Simulation summary

DD-PBE0 on HSE06 geometries gives the F_N–F_N center in wurtzite GaN (P63mc, no. 186) (charge +1, spin 1/2, about C1 symmetry, nucleus: Ga with 3 N at 1.95 to 1.99 Å, with the most spin) (remark: this charge is never the stable one; the isotropic part lacks core polarization) an isotropic ⁶⁹Ga hyperfine coupling a of 1073 MHz and an axial ⁶⁹Ga hyperfine coupling b (A∥ = a + 2b) of 48.2 MHz.